Computed values

Task: estimate the SevenNet-l3i5 (machine-learned potential) result for rhombohedral HfInTe2 (space group R-3m).
Answer: lowest optical phonon at the zone centre (negative if imaginary) 15.41 cm⁻¹

Q: What does r2SCAN give for V3N2 (space group R-3c)?
A: The resistivity from phonons at 300 K (in the basal plane) is 56.29 μΩ cm, the resistivity from phonons at 300 K (along c) is 53.88 μΩ cm, the electron-phonon coupling constant λ is 0.723 and the electrons' mean free path at 300 K is 2.270 nm.

Task: estimate the LDA result for trigonal GeSi2C2Sn (space group P3m1) (remark: doubtful: it includes the strain energy of another functional's geometry).
Answer: formation energy 0.49 eV per atom

Q: What does HSE06 give for orthorhombic In4N3Sb (space group Pmm2) (remark: without LO-TO splitting)?
A: The highest zone-center phonon is 567 cm⁻¹.

Q: What does SevenNet-l3i5 (machine-learned potential) give for tetragonal KBSiS4 (space group I-4)?
A: The shear modulus (Hill average) is 6.19 GPa, the Young's modulus (Hill average) is 17.66 GPa, the elastic constant C11 is 71.84 GPa, the elastic constant C12 is 29.20 GPa, the elastic constant C13 is 28.34 GPa and the elastic constant C33 is 49.49 GPa.

Task: estimate the PET-OMat-S (machine-learned potential) result for tetragonal AgCd2GaTe4 (space group I-42m) (remark: without LO-TO splitting).
Answer: highest zone-center phonon 185 cm⁻¹

Task: estimate the r2SCAN result for tetragonal Mg2ZnO3 (space group I4/mmm) (+2.4% uniaxial strain along [110]).
Answer: mean lattice thermal conductivity at 300 K 18.68 W/(m K), lattice thermal conductivity across the c axis at 300 K 21.00 W/(m K) and mean lattice thermal conductivity at 300 K with a single isotope of each element 19.18 W/(m K)

Q: What does LDA give for orthorhombic Zn3SSe2 (space group Cmc21) (remark: doubtful: it includes the strain energy of another functional's geometry)?
A: The formation energy is -0.73 eV per atom.